Calculated properties

Task: estimate the r2SCAN+rVV10 result for the band of the antisymmetric Si-H stretch of SiH3 bonded to Si (4 modes per cell) at the reacting site after the step Si2H6(g) → SiH3* + SiH3* (at an adatom and the nearest rest atom (bare Si and bare Si)) on clean Si(111)-2×2 with adatoms (1.5 nm² cell) (remark: not checked against measurements; this method's intensities are noisy on Si and Ge, and weak ones by twofold or more; the product may have lower forms).
Answer: infrared intensity (per cell, field normal to the surface) 1.1 km/mol

Q: What does LDA give for SrTiO₃ (perovskite, 4 f.u. cell, 3 Ba in place of Sr) (lowest arrangement found, (110) film at 0% biaxial strain, space group Pm, pseudocubic axes a ≤ b) (remark: not checked against measurements; for one orientation of the dopants; omits the quantum motion that keeps real SrTiO3 non-polar; includes local shifts around the defects)?
A: The mean polar displacement of Ti along a is 0.065 Å, the mean polar displacement of Ti along b is 0.065 Å and the mean polar displacement of Ti along c is 0.063 Å.

Q: What does RPBE//rev-vdW-DF2 give for decomposition of adsorbed CH₂C(C)CH to adsorbed CH₂CCH and adsorbed atomic carbon on the Ru(101̄1) surface?
A: The activation barrier from the adsorbed reactant is 1.14 eV.

Q: What does r2SCAN+rVV10 give for the reaction O-WCl4* + AlHMe2 → O-WHCl3* + AlMe2Cl (ligand swap with a co-reactant; following O-H* + WCl5 → O-WCl4* + HCl; the grafted W is bonded to one O and one OH of the surface) on α-cristobalite SiO₂(101) with single silanols (one OH per surface Si) at 4.9 per nm² (A = 1.63 nm² per surface cell)?
A: The length of the new W-H bond in the product is 1.67 Å.

Task: estimate the ωB97M-V//r2SCAN+rVV10 result for the reaction Ti* + 4 F* + 2 Al(CH3)3(g) → Ti vacancy + TiF2(CH3)2(g) + 2 AlF(CH3)2(g) at a top Ti atom (originally bonded to 4 O and 2 F) on fluorinated anatase TiO₂(101) (10.3 F nm⁻²) (surface area of 1.16 nm² per cell) (remark: r2SCAN+rVV10 missed its lab check on which materials etch).
Answer: overall reaction energy per atom removed 3.49 eV

Task: estimate the r2SCAN result for Nb3Be2 in P4/mbm (remark: not checked against measurements).
Answer: squared Drude plasma energy (along a) 16.3 eV² and squared Drude plasma energy (along c) 27.5 eV²

Q: What does HSE06 on r2SCAN+rVV10 geometries give for a free-standing rock-salt (Fm-3m) GaN(100) slab with 5 cation layers (unpassivated) (remark: not checked against measurements)?
A: The surface energy (mean of both faces) is 1.02 J/m2, the energy relative to the bulk wurtzite (P63mc) phase is 1194.9 meV per cation, the energy of the crystal that it was cut from relative to the bulk wurtzite (P63mc) phase is 967.8 meV per cation and the magnitude of the difference between its faces' vacuum levels is 0.01 eV.

Task: estimate the rev-vdW-DF2//r2SCAN+rVV10 result for the etch step (*Ge)3GeF + HF(g) + H2O(g) → (*Ge)2GeF2 + *GeH + H2O(g) (HF breaking the Ge-Ge back bond, with H2O as the proton's relay) on Ge(111):H (1 H per top Ge) (simulation cell of 1.25 nm²) (remark: not checked against measurements).
Answer: co-adsorption energy of both molecules before reaction (negative if bound) -0.91 eV, reaction energy (from the separated reactants to the separated products) 0.35 eV, reaction energy (from the separated reactants to the adsorbed products, before desorption) 0.06 eV and desorption energy of the gaseous product 0.29 eV

Task: estimate the r2SCAN with half a core hole result for an O atom (neighbours Zn at 1.84 Å (which has 3 O), Zn at 1.90 Å (4 O), In at 2.07 Å (6 O)) in amorphous InGaZnO₄ with a low mass density of 4.75 g cm⁻³ (quenched structure 3, no defects, broadening of 1 eV, energy axis shifted so the ZnO peak matches experiment) (remark: not checked against measurements; a learned potential made the glass).
Answer: peak cross-section of the O K-edge absorption (1st of 3 peaks) 1.27 Mb, peak cross-section of the O K-edge absorption (2nd of 3 peaks) 0.84 Mb and peak cross-section of the O K-edge absorption (3rd of 3 peaks) 0.72 Mb

Q: What does r2SCAN give for an O atom (neighbours Ga at 1.84 Å (which has 3 O), In at 2.21 Å (5 O), In at 2.32 Å (6 O), In at 2.37 Å (5 O); 2.76 Å from the defect) at an O vacancy (charge +1; the missing O was bonded to 3 In and 1 Ga; nearest metals Ga at 1.8 Å, In at 2.3 Å, In at 2.4 Å, In at 3.2 Å and In at 3.7 Å) in amorphous In-Ga oxide (In:Ga = 3:1) (remark: not checked against measurements; a learned potential made the glass; it may ionize in a larger cell; this form is never the stable one in HSE06)?
A: The isotropic ¹⁷O hyperfine coupling is -49.2 MHz, the principal ¹⁷O hyperfine value (smallest in size) is -40.8 MHz, the principal ¹⁷O hyperfine value (middle in size) is -40.9 MHz and the principal ¹⁷O hyperfine value (largest in size) is -65.9 MHz.

Task: estimate the r2SCAN result for an O vacancy with added N near the interface of amorphous HfO2 on amorphous In2O3 (0.0 Å into the amorphous HfO2 from interface 1) (remark: one site in one model; a lower structure may be missing; includes a wider rearrangement of the stack; not checked against measurements).
Answer: binding energy (positive if bound) relative to a free N atom (charge +2 before and after) 2.22 eV, binding energy (positive if bound) relative to a free N atom (Fermi level at the VBM of amorphous In2O3) 4.03 eV and binding energy (positive if bound) relative to a free N atom (Fermi level at mid-gap of amorphous In2O3) 2.90 eV

Q: What does rev-vdW-DF2 give for bond cleavage in Mo(OH)Cl₂* yielding Mo(OH)Cl* and Cl* on the Mo/N-terminated (001) facet of β-phase Mo₂N?
A: The Mo-Cl distance in the transition state (breaking bond) is 3.32 Å, the magnitude of the transition state's imaginary frequency (rigid slab) is 55 cm-1, the net Bader charge on the adsorbate in the transition state is -1.06 e and the zero-point correction to the forward barrier is -0.01 eV.

Q: What does RPBE//r2SCAN+rVV10 give for the reaction O-H* + O-Hf(NMe2)3* → (O)2Hf(NMe2)2* + HNMe2 (later ligand exchange; following O-H* + Hf(NMe2)4 → O-Hf(NMe2)3* + HNMe2; the grafted Hf is bonded to two O and one OH of the surface) on hydroxylated monoclinic HfO2(001), with 7.6 bridging OH per nm² (1.06 nm² cell) (remark: r2SCAN+rVV10 missed its lab check on barriers)?
A: The activation barrier is 0.44 eV, the reverse barrier (from the adsorbed products) is 1.18 eV and the overall barrier (largest rise from any state to a later one, desorption included) is 0.44 eV.

Q: What does HSE06//r2SCAN+rVV10 give for the reaction 1/2 H2(g) → H(surface) on 4H-SiC(0001), with one H on each top Si atom, after adsorbing 6.1 H per nm² (surface area of 0.98 nm² per cell) (remark: r2SCAN+rVV10 missed its lab check on metals; a rebuilt layer, which a real surface needn't reach; on the hexagonally stacked one of this polytype's two terraces)?
A: The mean reaction energy (from zero up to this coverage) is 0.19 eV and the mean reaction energy (from 4.1 per nm² up to this coverage) is -0.26 eV.

Task: estimate the HSE06 + Boltzmann transport with a constant mean free path result for Sr₂PbGe₂ in #65 (r²SCAN meta-GGA geometry, axes labelled b, c, a from longest to shortest) (remark: the same calculation in r2SCAN missed its lab check).
Answer: apparent carrier density from the size of the mean Hall coefficient at 295 K 1.84 ×10²² cm⁻³ and Hall mobility at 295 K per nm of mean free path 1.44 cm²/(V s)

Task: estimate the r2SCAN result for an O atom (bonded to 3 In and 1 Ga; to 2 In and 1 Ga without the defect; 3.51 Å from the defect) at an O vacancy (charge 0; the missing O was bonded to 1 In, 1 Ga and 2 Zn; nearest metals Ga at 1.7 Å, In at 1.9 Å, Zn at 2.4 Å, Zn at 2.9 Å and Zn at 2.9 Å) in non-crystalline In–Ga–Zn oxide with [In]:[Ga]:[Zn] = 3:1:2 (remark: such values missed their lab check; a learned potential made the glass; includes a lasting rearrangement of the glass).
Answer: quadrupole coupling C_Q of ¹⁷O -2.44 MHz and field-gradient asymmetry η 0.73

Task: estimate the r2SCAN-D4//ωB97X-D3(BJ) result for the gas-phase ion-pair formation e⁻ + TiCl2(OEt) → TiCl(OEt)⁺ + Cl⁻ + e⁻ (remark: not checked against measurements).
Answer: thermochemical threshold energy at 0 K 8.26 eV

Task: estimate the r2SCAN result for an unsupported 0.72-nm-thick nanosheet with (0001) faces, made of TaN in #187 (thickness 5 atomic layers, two Ta-terminated surfaces, plus an ordered top-side Cl adlayer, areal density 6.7 at./nm²) (remark: a slightly lower magnetic state may exist).
Answer: density of states at the Fermi level (per atom of the conductor) 0.379 states/(eV atom)

Task: estimate the ωB97M-V/SMD//B3LYP-D4 result for the first intermediate in the aqueous cleavage of the Ge-Ge bond of GeH(GeH3)F-GeH3 (a cluster model of germanium) by F⁻ (3 further explicit waters, etchant at 1 mol/L, associative path; at this point: adduct).
Answer: Ge-Ge Wiberg bond order (bond to the leaving group) 0.96, intrinsic atomic orbital charge on the central Ge 0.64 e and intrinsic atomic orbital charge on the leaving Ge 0.27 e

Q: What does binary-encounter-Bethe (BEB) theory on Hartree-Fock orbitals with an ωB97M-V threshold give for gaseous LaH3 (name: lanthanum trihydride) (remark: not checked against measurements; Hartree-Fock's electronic state may differ from DFT's)?
A: The total electron-impact ionization cross section at 70 eV is 8.07 Å², the total electron-impact ionization cross section at 100 eV is 7.35 Å², the total electron-impact ionization cross section at 200 eV is 5.35 Å², the total electron-impact ionization cross section at 500 eV is 2.95 Å² and the total electron-impact ionization cross section at 1000 eV is 1.74 Å².

Task: estimate the rev-vdW-DF2 result for Al(CH₃CH(CH₂)CH₃)3* + TiF₄* → Al(CH₃CH(CH₂)CH₃)3F* + TiF₃* on the Al-terminated Al₃Ti(110) surface (remark: this method missed its lab check; the saddle is only one stage's, and another may be higher; DFT didn't follow the whole path).
Answer: activation barrier from the separately adsorbed reactants 1.42 eV

Task: estimate the PBE0-D3(BJ)//ωB97X-D3(BJ) result for the gas-phase conversion of MoOF₄ to MoO(NH₂NH)F₃ via protonolysis by N₂H₄ with release of HF (remark: the same calculation in ωB97M-V missed its lab check on transition metals' reaction enthalpies).
Answer: reaction enthalpy at 298 K -14.6 kJ/mol

Task: estimate the scalar-relativistic r2SCAN result for the manganese–molybdenum neutral-atom pair in isolation (lowest state identified, spin-unrestricted SCF).
Answer: net number of unpaired spins (0.6 Å apart) 3, net number of unpaired spins (0.7 Å apart) 1, net number of unpaired spins (0.8 Å apart) 1, net number of unpaired spins (0.9 Å apart) 1, net number of unpaired spins (1 Å apart) 1 and net number of unpaired spins (1.1 Å apart) 1

Task: estimate the PBEsol result for boron on the silicon site in ε-CoSi (remark: not checked against measurements).
Answer: relaxation volume -4.9 Å³, local moment on the solute 0.0 μB, change in the total moment from the defect 0.0 μB, slope of the formation energy with tensile biaxial strain in the (001) plane 89 meV/% and slope of the formation energy with tensile strain under uniaxial stress along [100] 32 meV/%